First-principles data

According to one-shot HSE06 on r²SCAN+rVV10 orbitals and geometries, a vacuum-separated ZrO₂ (-111) slab containing 6 cation layers and constructed from the monoclinic structure (space group P21/c) (unpassivated, 44 Å² surface cell containing 1 Zn_Zr and 1 oxygen vacancy, dopants mid-slab) (remark: not checked against measurements) has a Zn substitution energy, wurtzite ZnO in, monoclinic ZrO₂ out of 2.060 eV per Zn.